Simulation summary

We ran r2SCAN on Pt4Ge (space group Cmmm) and found that its bulk elastic modulus is 221 GPa.
We ran LDA on W5MnB18 (space group P3m1) and found that its formation energy per atom is -0.27 eV per atom.
We ran r2SCAN on a (102)-oriented surface of YGeTe3 (space group P21/m, no. 11) (remark: perhaps lowered by a distortion) and found that its γ_surf is 0.13 J/m2.
When ordered Ge0.25Si0.75Te (space group Pm-3m, no. 221) is calculated with HSE06, the calculated bandgap is 0.00 eV.
When Na2CuIn2 (space group R-3m) is calculated with r2SCAN, the formation energy per atom is -0.06 eV per atom.
When filled β-Mn-type Mo3Re2C (compare: mixture) is calculated with PBEsol, the GGA-PBEsol atomic volume is 13.48 Å^3/atom and the E_f (PBEsol) is -0.023 eV per atom.
We ran r2SCAN on TmAcO3 (space group Pnma, no. 62) and found that its formation energy per atom is -3.84 eV per atom.
When lead cyanamide (PbCN2) (space group Pnma, no. 62) is calculated with r2SCAN+rVV10, without spin-orbit coupling, at 300 K, the electron density-of-states effective mass is 0.89 m_0 and the hole density-of-states effective mass is 4.78 m_0.
When BiScSe3 (space group P21/m, no. 11) is calculated with HSE06, the total magnetic moment per atom is 0.00 μ_B/atom.
We ran HSE06, as a correction to r2SCAN on a (010)-oriented surface of CaYO2(O2) (space group Cm, no. 8) (remark: a learned potential puts a cut that couldn't be used 0.30 J/m² lower) and found that its electron affinity (EA) from the HSE06 hybrid functional is 3.94 eV and its HSE06 depth of the valence band maximum below the vacuum level is 6.07 eV.
We ran r2SCAN on LiV2O4 (space group Fd-3m) and found that its density is 4.15 g cm⁻³, its formation energy ΔE_cp relative to the most competing phases is 12 meV per atom, its cohesion energy is 5.80 eV per atom and its electronic density of states at the Fermi level N(E_F) is 0.15 per eV per atom.
We ran r2SCAN+U on CaY8Ni3F32 (space group C2/m, no. 12) and found that its volume is 13.5 Å^3/atom.